Computed values

Calculations on anatase TiO2 co-doped with 1 Al and 1 P on Ti sites per 16 formula units (stress-free P1 structure, lowest-energy arrangement identified, parent anatase axes, a ≤ b) with r²SCAN+rVV10 (remark: not checked against measurements; includes local shifts around the defects) yield a mean polar displacement of Ti along a of 0.017 Å and a mean polar displacement of Ti along c of 0.009 Å. With LDA, we obtain for CaTiO3 perovskite with 1 Ca→K and 1 Ti→Nb substitutions per 8 formula units (one special quasirandom structure, stress-free, space group P1, pseudo-cubic axes ordered a ≤ b ≤ c) (remark: not checked against measurements; the perovskite cell's tilts and polarity may come from its cation order; includes local shifts around the defects) a mean polar displacement of Ti along a of 0.010 Å, a mean polar displacement of Ti along b of 0.013 Å and a mean polar displacement of Ti along c of 0.051 Å. Calculations on BaTiO3 in the perovskite structure with 1 Ca and 1 Zr substituting for Ba and Ti, respectively, per 8 f.u. (unstressed R3m structure, one quasi-random configuration, a ≤ b ≤ c in pseudocubic notation) with r²SCAN+rVV10 (remark: not checked against measurements; includes local shifts around the defects) yield a mean polar displacement of Ti along a of 0.108 Å, a mean polar displacement of Ti along b of 0.108 Å and a mean polar displacement of Ti along c of 0.108 Å. Calculations on Pb-doped SrTiO3 perovskite (2 Pb replacing Sr per 8 f.u.) (1 SQS cell, unstressed, sp. gr. Pm, apc ≤ bpc ≤ cpc) with r²SCAN+rVV10 (remark: not checked against measurements; omits the quantum motion that keeps real SrTiO3 non-polar; includes local shifts around the defects) yield a mean polar displacement of Ti along a of 0.000 Å, a mean polar displacement of Ti along b of 0.061 Å and a mean polar displacement of Ti along c of 0.108 Å. With LDA, we obtain for BaTiO3 in the perovskite structure with 4 Sr and 4 Hf substituting for Ba and Ti, respectively, per 8 f.u. (one special quasirandom structure, stress-free, space group P1, pseudo-cubic axes ordered a ≤ b ≤ c) (remark: not checked against measurements; includes local shifts around the defects) a mean polar displacement of Ti along a of 0.050 Å, a mean polar displacement of Ti along b of 0.043 Å and a mean polar displacement of Ti along c of 0.053 Å. With r²SCAN+rVV10, we obtain for perovskite SrTiO3 with 1 Ba for Sr and 1 Hf for Ti in 8 formula units (one quasi-random cell, stress-free, space group R3, pseudocubic axes a ≤ b ≤ c) (remark: not checked against measurements; omits the quantum motion that keeps real SrTiO3 non-polar; includes local shifts around the defects) a mean polar displacement of Ti along a of 0.068 Å, a mean polar displacement of Ti along b of 0.068 Å and a mean polar displacement of Ti along c of 0.068 Å. Calculations on a (001) superlattice of perovskite SrTiO3 and SrHfO3 (1 and 3 cation planes in turn, stress-free, space group Pc, pseudocubic axes a ≤ b) with GGA-PBEsol (remark: not checked against measurements; omits the quantum motion that keeps real SrTiO3 non-polar) yield a mean polar displacement of Ti along a of 0.149 Å, a mean polar displacement of Ti along b of 0.149 Å and a mean polar displacement of Ti along c of 0.003 Å. Calculations on anatase-phase TiO2 with 1 Gd substituted for Ti and 1 H inserted interstitially in a cell of 16 formula units (stress-free P1 structure, lowest-energy arrangement identified, parent anatase axes, a ≤ b) with LDA (remark: not checked against measurements; functionals disagree on whether it's polar; includes local shifts around the defects) yield a mean polar displacement of Ti along a of 0.007 Å, a mean polar displacement of Ti along b of 0.001 Å and a mean polar displacement of Ti along c of 0.005 Å. Calculations on Y-doped BaTiO3 perovskite with 1 Y on Ti sites and 1 interstitial hydrogen per 8 f.u. (lowest-energy configuration found, zero stress, space group P1, pseudocubic axes with a ≤ b ≤ c) with LDA (remark: not checked against measurements; includes local shifts around the defects) yield a mean polar displacement of Ti along a of 0.001 Å, a mean polar displacement of Ti along b of 0.100 Å and a mean polar displacement of Ti along c of 0.153 Å.